Calculated properties

Formula & Case & Method & Result \\
\hline
initially bare cubic TaN(100), then modified (added O: 7.8 per nm²) & recoil ejection of O from the surface, outermost O atom with 2 O-Ta bonds to the surface, 11.1 eV recoil along the outward surface normal, 0.77 nm² cell, 0 K, single trajectory & r²SCAN molecular dynamics & sphere-integrated magnetic moment on the O after 4.75 fs 0.00 Bohr magnetons; sphere-integrated magnetic moment on the O after 10.06 fs 0.00 Bohr magnetons; sphere-integrated magnetic moment on the O after 15.41 fs 0.45 Bohr magnetons; sphere-integrated magnetic moment on the O after 23.36 fs 0.97 Bohr magnetons; sphere-integrated magnetic moment on the O after 32.78 fs 1.12 Bohr magnetons; sphere-integrated magnetic moment on the O after 43.34 fs 1.20 Bohr magnetons \\
TiN(100) partially O-substituted on the N sublattice at 1.4 per nm², initially bare & recoil ejection of O from the surface, O sitting 0.14 Å below the top atom, 5-fold coordinated to substrate Ti, one run after a 8.929 eV kick straight out along the normal, lateral cell area 0.71 nm², 0 K & r²SCAN molecular dynamics & sphere-integrated magnetic moment on the O after 5.25 fs 0.00 Bohr magnetons; sphere-integrated magnetic moment on the O after 10.77 fs 0.00 Bohr magnetons; sphere-integrated magnetic moment on the O after 15.81 fs 0.00 Bohr magnetons; sphere-integrated magnetic moment on the O after 22.83 fs 0.00 Bohr magnetons; sphere-integrated magnetic moment on the O after 31.69 fs 0.79 Bohr magnetons; sphere-integrated magnetic moment on the O after 41.08 fs 0.96 Bohr magnetons \\
initially bare Al(111), then modified (added O: 3.6 per nm²) & recoil ejection of O from the surface, kick along the outward normal to the O atom, which has 3 O-Al bonds to the surface and is outermost, 0.83 nm² cell at 0 K, one trajectory after a recoil of 9.299 eV & r²SCAN molecular dynamics & sphere-integrated magnetic moment on the O after 68.94 fs 1.29 Bohr magnetons \\
bare anatase TiO2(001) & recoil ejection of O from the surface, O sitting 0.01 Å below the top atom, 2-fold coordinated to substrate Ti, one run after a 10.17 eV kick straight out along the normal, lateral cell area 1.28 nm², 0 K & r²SCAN molecular dynamics & sphere-integrated magnetic moment on the O after 59.25 fs 1.28 Bohr magnetons; sphere-integrated magnetic moment on the O after 73.99 fs 1.35 Bohr magnetons \\
initially bare Ru(10-10), then modified (added O: 1.1 per nm²) & recoil ejection of O from the surface, kick along the outward normal to the O atom, which has 3 O-Ru bonds to the surface and is outermost, 0.92 nm² cell at 0 K, one trajectory after a recoil of 6.261 eV & r²SCAN molecular dynamics & sphere-integrated magnetic moment on the O after 6.44 fs 0.03 Bohr magnetons; sphere-integrated magnetic moment on the O after 14.37 fs 0.83 Bohr magnetons; sphere-integrated magnetic moment on the O after 24.67 fs 1.10 Bohr magnetons; sphere-integrated magnetic moment on the O after 37.63 fs 1.27 Bohr magnetons; sphere-integrated magnetic moment on the O after 53.37 fs 1.36 Bohr magnetons \\